First-principles data

MgAgInSe<sub>3</sub> in Cm, no. 8, (0 1 0) slab, film thickness 4.2 Å by GGA-PBEsol → electron affinity 3.98 eV
delafossite LaCuO<sub>2</sub> in R-3m, no. 166, W at the La position (WLa), on 1 of 8 sublattice sites by HISS → calculated widest gap near the Fermi level 1.879 eV, calculated gap between filled and empty levels 1.716 eV, net spin moment of the cell 3 μB, largest spin moment on one atom 1.853 μB
Ag<sub>2</sub>Cu<sub>3</sub> in P4/mmm, no. 123, (1 1 0) slab, film thickness 7.9 Å by r²SCAN → calculated band gap 0.00 eV
Y<sub>2</sub>CoNiB<sub>2</sub>N<sub>2</sub> in P-4m2, no. 115, neutral vacant Ni site (VNi), 32-atom supercell, referenced to the pure elements by DFT-LDA (remark: doubtful: it includes the strain energy of another functional's geometry) → formation energy 3.07 eV
IrSb in P63/mmc, Ru substituting for Ir, 1 in 24 by r²SCAN → lattice constant a 4.023 Å, lattice constant c 5.571 Å, mean distance from the doped site to its 8 nearest neighbours 2.719 Å, change in volume per atom -0.140 %
YLuCu4O8 in I-4 by GGA-PBEsol → volume 10.6 Å³ per atom
Ni3ZnAl2 in P4/mmm, Pb substituting for Al, 1 in 8 by GAM → substitution energy 2.85 eV
Ag2In3 in P4/mbm, (100) surface, 7.5 Å film by vdW-DF-cx → calculated band gap 0.00 eV
ζ′-Ag<sub>2</sub>Ga by HSE12s → density of states within about 0.4 eV of the Fermi level 0.286 states/eV per atom
PbGeO<sub>4</sub> in Pnc2, no. 30 by MACE-MPA-0 (machine-learned potential) → formation energy -1.30 eV per atom
Cu<sub>2</sub>HgSiS<sub>4</sub> in I-42m, no. 121 by HSE → calculated band gap 1.67 eV
Au5Ag4In6 in Cm, Zn substituting for Ag (site 3 of 4), 1 in 12 by PET-OMat-S (machine-learned potential) → substitution energy -0.44 eV
BaPd2Au in R-3m, (11-20) surface, 4.6 Å film by r2SCAN+SOC → density of states within about 0.2 eV of the Fermi level 0.515 states/eV per atom
LiVF<sub>4</sub> in Cmmm, no. 65, (1 0 0) slab, film thickness 9.6 Å by r²SCAN → work function 7.23 eV
NbWS<sub>2</sub>Te<sub>2</sub> in Cm, no. 8, 2D sheet, 1-layer slab by HSE06+D3(BJ) → density of states within about 0.2 eV of the Fermi level 0.472 states/eV per atom
La<sub>2</sub>AsSe in P4/mmm, no. 123, (1 1 0) slab, film thickness 6.1 Å by GGA-PBEsol → calculated band gap 0.00 eV